First-principles data

Ca<sub>2</sub>CrP<sub>3</sub> (space group P-1, no. 2) by PBEsol+DMFT => highest long-lived on-site d-electron moment in the paramagnetic (PM) phase 0.636 μ_B, largest unscreened (instantaneous) d-shell local moment 2.076 μ_B, mass enhancement factor 1.484